compound  functional  remark  result
film of orthorhombic YGe(010) on rock-salt InTe(111)  r²SCAN+rVV10  -  interfacial work of separation 1.58 J/m²; minimum atom–atom distance between film and substrate 3.15 Å; junction contact potential -2.45 eV
Ta3Co on amorphous HfSiO4  DFT-r2SCAN  a learned potential made the glass  vacuum work function of the separated metal slab 3.854 eV; W<sub>sep</sub> (unrelaxed) 2.459 J/m²